Computed values

At the r2SCAN meta-GGA level, Sc6AlAs2 [P-62m] shows a second-order elastic constant C11 of 148 GPa, a second-order elastic constant C12 of 55.4 GPa, a second-order elastic constant C13 of 47.8 GPa, a second-order elastic constant C33 of 125 GPa and a second-order elastic constant C44 of 54.0 GPa.